Computed values

orthorhombic SnSi2C3 (100) (#44), 9.7-Å-thick slab | PBE | surface energy 2.27 J/m2
Rh2O3 (R-3c), (0001) surface, 14.0 Å film | PBEsol (remark: doubtful: it includes the strain energy of another functional's geometry) | surface energy 1.50 J/m2
TiVO4 (I-4m2), (100) surface, 5.6 Å film | SevenNet-l3i5 (machine-learned potential) | surface energy 0.59 J/m2
cubic Fe (iron) (#225), (111) surface plane, 11.8-Å-thick slab | r²SCAN (remark: doubtful: it includes the strain energy of another functional's geometry) | surface energy 3.00 J/m2; vs measured: Fe (phase not stated): mean surface energy 1.915 J/m² (at high temperature, zero creep)
monoclinic WMoN (110) (#10), 9.9-Å-thick slab | RPBE (remark: doubtful: it includes the strain energy of another functional's geometry) | surface energy 2.06 J/m2
rhombohedral TiRh (11-20) (#166), 7.3-Å-thick slab | PBE (remark: doubtful: it includes the strain energy of another functional's geometry) | surface energy 1.79 J/m2
CoCuAl (F-43m), (110) surface, 7.7 Å film | PBEsol | surface energy 0.75 J/m2
orthorhombic Ga5NP3As (100) (#44), 7.5-Å-thick slab | PBEsol | surface energy 0.78 J/m2
orthorhombic manganese phosphide (001) (#62), 11.7-Å-thick slab | PET-OMat-S (machine-learned potential) | surface energy 1.87 J/m2
rhombohedral MgGePAs (11-20) (#160), 4.0-Å-thick slab | PBE+D3 (remark: doubtful: it includes the strain energy of another functional's geometry) | surface energy 0.44 J/m2
cubic NiCu2Al (110) (#216), 6.0-Å-thick slab | r²SCAN | surface energy 1.77 J/m2
AlB2-type NbB2 (P6/mmm), (11-20) surface, 7.7 Å film | SevenNet-l3i5 (machine-learned potential) | surface energy 2.00 J/m2